Simulation summary

* Ta$_2$BeCo$_3$ (#166), in the unit cell of Ta$_2$BeNb$_3$: r2SCAN lowest zone-centre optic mode frequency (negative when imaginary) 53.06 cm-1
* MgCd$_2$STe$_2$ (#5): r2SCAN (remark: doubtful) lowest zone-centre optic mode frequency (negative when imaginary) 24.05 cm-1
* BeZn$_3$Te$_4$ (#215), +0.75% equibiaxial strain in (111): PBEsol+D3(BJ) lowest zone-centre optic mode frequency (negative when imaginary) 53.18 cm-1, mean electronic dielectric constant ε$_∞$ 8.602, n$_∞$ (orientational average) 2.933, birefringence Δn (n$_e$ − n$_o$) -0.016
* Ag2ZnSnS4 (I-4), at 2 GPa: r2SCAN lowest zone-centre optic mode frequency (negative when imaginary) 24.91 cm-1
* TiPS (Immm): PET-OMat-S (machine-learned potential) lowest zone-centre optic mode frequency (negative when imaginary) 171.9 cm-1
* ScSeF (#12), +0.75% equibiaxial strain in (001): HSE06+D3 lowest zone-centre optic mode frequency (negative when imaginary) 87.45 cm-1
* Sc$_2$S (#139): PET-OMAD-S (machine-learned potential) lowest zone-centre optic mode frequency (negative when imaginary) 120.8 cm-1
* half-Heusler TiIrAs (F-43m): LDA lowest zone-centre optic mode frequency (negative when imaginary) 209.0 cm-1
* Ta$_2$Se$_3$ (#11), -2% equibiaxial strain in (010): PET-OMat-S (machine-learned potential) lowest zone-centre optic mode frequency (negative when imaginary) 73.99 cm-1
* MgCuSe2 (Cm): PET-OMat-S (machine-learned potential) lowest zone-centre optic mode frequency (negative when imaginary) 47.19 cm-1
* SnSi13 (R3m): r2SCAN lowest zone-centre optic mode frequency (negative when imaginary) 51.36 cm-1, Tr(κ$_L$)/3 at 300 K 55.77 W m⁻¹ K⁻¹, lattice thermal conductivity κ$_⊥$ (normal to c) at 300 K 71.27 W m⁻¹ K⁻¹, lattice thermal conductivity (κ$_{xx}$ + κ$_{yy}$ + κ$_{zz}$)/3 at 300 K with one isotope per element 60.72 W m⁻¹ K⁻¹
* hcp Ti, -2.4% equibiaxial strain in (10$\bar{1}$0): PET-MAD-S 1.6 (machine-learned potential) lowest zone-centre optic mode frequency (negative when imaginary) 115.0 cm-1
* Zr3B4 (Immm): PBEsol lowest zone-centre optic mode frequency (negative when imaginary) 190.3 cm-1, λ$_{ep}$ 0.290, electronic mean free path ℓ at 300 K 7.996 nm
* PtPbAsO$_6$ (#149): MACE-MPA-0 (machine-learned potential) lowest zone-centre optic mode frequency (negative when imaginary) 65.65 cm-1
* CaSnO$_2$ (#59): SevenNet-0 (machine-learned potential) lowest zone-centre optic mode frequency (negative when imaginary) 34.70 cm-1
* Au$_2$Ag$_3$ (#12): r2SCAN lowest zone-centre optic mode frequency (negative when imaginary) 75.42 cm-1
* SnGe$_5$Se$_5$Te (#156), at a pressure of 1.5 GPa: HSE06 lowest zone-centre optic mode frequency (negative when imaginary) 36.19 cm-1
* TaW2B6 (R-3m): r2SCAN lowest zone-centre optic mode frequency (negative when imaginary) 98.52 cm-1
* SiGe (#8): r2SCAN lowest zone-centre optic mode frequency (negative when imaginary) 98.49 cm-1, Tr(κ$_L$)/3 at 300 K 47.10 W m⁻¹ K⁻¹, lattice thermal conductivity (κ$_{xx}$ + κ$_{yy}$ + κ$_{zz}$)/3 at 300 K with one isotope per element 54.02 W m⁻¹ K⁻¹
* LuAl$_2$Si$_2$ (#164), -0.8% equibiaxial strain in (0001): HSE06 lowest zone-centre optic mode frequency (negative when imaginary) 155.8 cm-1
* CaGe (Cmcm), -3% biaxial strain in the (001) plane: r2SCAN lowest zone-centre optic mode frequency (negative when imaginary) 105.9 cm-1
* Au$_2$CaSiS$_4$ (#31): r2SCAN lowest zone-centre optic mode frequency (negative when imaginary) 22.52 cm-1, mean electronic dielectric constant ε$_∞$ 5.862, n$_∞$ (orientational average) 2.421
* SrCu$_2$O$_2$ (#141): PBEsol lowest zone-centre optic mode frequency (negative when imaginary) 51.95 cm-1
* Ag$_3$Ga (#221): HSE06 lowest zone-centre optic mode frequency (negative when imaginary) 85.15 cm-1